DFT results

gaseous OsMe4, name: tetramethylosmium
functional: CCSD(T)//ωB97X-D3(BJ)
remark: not checked against measurements
vertical ionization energy: 7.32 eV
adiabatic ionization energy: 7.24 eV
adiabatic electron affinity: 0.33 eV
anion vertical detachment energy: 1.37 eV

hafnium nickel silicide HfNi2Si2 (I4/mmm)
functional: r²SCAN + Boltzmann transport
remark: this method missed its lab check
phonon-limited resistivity at 373 K (along a): 19.9 μΩ cm
phonon-limited resistivity at 373 K (along c): 10.7 μΩ cm
phonon-limited resistivity at 373 K (averaged over directions): 15.5 μΩ cm

Mo-decorated (10-11)[1-210] symmetric tilt grain boundary in hcp Ru, on Ru sites, solute coverage 7.6 atoms/nm²
functional: r2SCAN
shortest Mo-Ru distance: 2.61 Å
shortest Mo-Mo distance: 2.70 Å
Bader charge of the Mo solute: 0.71 e
expansion normal to the boundary, relative to the clean one: 0.09 Å

amorphous HfO2 surface with an OH density of 6.7 nm⁻², reaction C5H9O2* + H* → tBuCOOH at a full inhibitor layer of pivalic acid (bound by tBuCOOH + OH* → C5H9O2* + H2O; 3.3 per nm²), cell footprint 1.19 nm²
functional: optB88-vdW//r²SCAN+rVV10
remark: r2SCAN+rVV10 missed its lab check on layers' densities and losses; from a constrained structure, not a true saddle; one patch of a glass that a learned potential made
activation barrier: 0.78 eV

cyclo[CH(SiCl3)CHCHCHCH]* + * → cyclo[CH(SiCl2)CHCHCHCH]* + Cl* on CoSi(100) (Co/Si-terminated)
functional: rev-vdW-DF2
remark: not checked against measurements
reaction energy (each species adsorbed separately): -1.14 eV

gallium nitride (GaN), Va_Ga-H_i complex, charge 0, spin 1, about Cs symmetry, nucleus: Ga with 4 N at 1.89 to 1.98 Å, 4.7 Å from the atom with the most spin
functional: HSE06
remark: the isotropic part lacks core polarization
isotropic ⁶⁹Ga hyperfine coupling a: -8.97 MHz
axial ⁶⁹Ga hyperfine coupling b (A∥ = a + 2b): 0.82 MHz

gas-phase reaction In(OMe)3 + NH3 → In(NH2)(OMe)2 + MeOH
functional: ωB97M-V//PBE0-D3(BJ)
remark: not checked against measurements
reaction enthalpy at 298 K: 8.0 kJ/mol
Gibbs energy of reaction at 298 K and 1 bar: 2 kJ/mol
Gibbs energy of reaction at 500 K and 1 bar: -4 kJ/mol
Gibbs energy of reaction at 700 K and 1 bar: -11 kJ/mol

a-InGaZnO4 at a low density of 4.75 g/cm³, O atom (bonded to 3 Ga; 1.71 Å from the defect) at interstitial H (charge +1; as a hydroxyl; nearest metals Ga at 2.3 Å, Ga at 2.6 Å, In at 2.7 Å, Ga at 2.9 Å and Ga at 3.1 Å)
functional: LAK on r²SCAN geometries
remark: such values missed their lab check; a learned potential made the glass; includes a lasting rearrangement of the glass
quadrupole coupling C_Q of ¹⁷O: 4.16 MHz